Calculations on Ag2MgSiO4 in #82 (at 2 GPa) with DFT-HSE06 yield an effective mass of electrons of 0.40 m_e.

With DFT-r2SCAN, we obtain for Mg8SSe7 in P3m1 (-4.5% biaxial strain in the (0001) plane, other dimensions held) an effective mass of electrons of 0.23 m_e.

With DFT-r2SCAN, we obtain for CsNbCl6 (caesium hexachloroniobate(V)) in #216 (remark: doubtful) an effective mass of electrons of 2.23 m_e.

Calculations on NaLi3O4 in #1 (P1 order) with DFT-PBEsol yield an effective mass of electrons of 1.09 m_e.

With DFT (LDA), we obtain for MgTiN2 in #122 an effective mass of electrons of 0.81 m_e.

With DFT-r2SCAN, we obtain for KScC2O6 in #148 an effective mass of electrons of 1.20 m_e.

Calculations on CdCr2SnO6 in R3 with DFT-r2SCAN yield an effective mass of electrons of 0.45 m_e.

With HSE06+D3, we obtain for C16H4I4N4 in #2 (remark: doubtful) an effective mass of electrons of 3.96 m_e.

With DFT (LDA), we obtain for CO2 (carbon dioxide) in #62 an effective mass of electrons of 1.07 m_e.

With OFR2, we obtain for Cs2SnCl4I2 in #139 an effective mass of electrons of 0.40 m_e.

With r2SCAN+D3(BJ), we obtain for C18H10Cl2Bi2 in #14 an effective mass of electrons of 1.96 m_e.

With DFT-HSE06, we obtain for BaBe2ZnB2O6F2 in #147 (at 2 GPa) an effective mass of electrons of 0.58 m_e.

Calculations on Li2SrGeS3Se in Cm (on the lattice of Li2BaGeS3Se) with WC yield an effective mass of electrons of 0.43 m_e.

With rMS-RPBEl, we obtain for Au2TiF6 in P-31m an effective mass of electrons of 0.82 m_e.

Calculations on Ta2Se5 in Pmmn (-3% biaxial strain in the (001) plane, other dimensions held) with HSE06+D3 yield an effective mass of electrons of 0.34 m_e.

Calculations on KClF6 in #166 (+0.8% biaxial strain in the (11-20) plane) with DFT-HSE06 (remark: doubtful: two programs disagree under PBEsol) yield an effective mass of electrons of 1.77 m_e.